First-principles data

We ran EAM (force field) on L10 CuAu in P4/mmm and found that its softest optical mode frequency at q = 0 (negative if unstable) is 138.5 cm^-1.
When ZnNaRb2F6 in Fm-3m is calculated with SevenNet-0 (machine-learned potential), the softest optical mode frequency at q = 0 (negative if unstable) is 49.27 cm^-1.
When Zn2Be3S3Se2 in R3m is calculated with DFT (PBEsol), the softest optical mode frequency at q = 0 (negative if unstable) is 46.53 cm^-1, the relative permittivity εr (electronic contribution, averaged over directions) is 6.097, the static refractive index n(0) averaged over directions is 2.469 and the linear birefringence (e-ray index minus o-ray index) is 0.028.
We ran PET-OMat-S (machine-learned potential) on Zn4BeS3Te2 in R3m (under biaxial strain of +2% in the (10-10) plane) and found that its softest optical mode frequency at q = 0 (negative if unstable) is 33.59 cm^-1.
When BaNi2Cd in R-3m is calculated with r2SCAN meta-GGA, the softest optical mode frequency at q = 0 (negative if unstable) is 47.68 cm^-1.
We ran MACE-MPA-0+D3(BJ) (machine-learned potential) on ilmenite-type MgGeO3 in R-3 (+3% biaxial strain in the (10-10) plane, other dimensions held) and found that its softest optical mode frequency at q = 0 (negative if unstable) is 172.6 cm^-1.
When SnIrSr in P4/nmm is calculated with HSE06 hybrid DFT, the softest optical mode frequency at q = 0 (negative if unstable) is 84.07 cm^-1.
When K2CaMgF6 in Fm-3m is calculated with DFT (PBEsol), the softest optical mode frequency at q = 0 (negative if unstable) is -62.00 cm^-1, the relative permittivity εr (electronic contribution, averaged over directions) is 2.110, the static refractive index n(0) averaged over directions is 1.453 and the linear birefringence (e-ray index minus o-ray index) is 0.000.
We ran r2SCAN meta-GGA on BiCuS2 in I-42d and found that its softest optical mode frequency at q = 0 (negative if unstable) is -40.39 cm^-1.
We ran DFT (PBEsol) on Ag2AuIn in P4/mmm (on the lattice of Pd2AuIn) and found that its softest optical mode frequency at q = 0 (negative if unstable) is 86.54 cm^-1.
We ran r2SCAN meta-GGA on GaHfCo2 in P4/mmm and found that its softest optical mode frequency at q = 0 (negative if unstable) is 111.9 cm^-1.
We ran WC on Ni3Si in Pm-3m and found that its softest optical mode frequency at q = 0 (negative if unstable) is 203.7 cm^-1.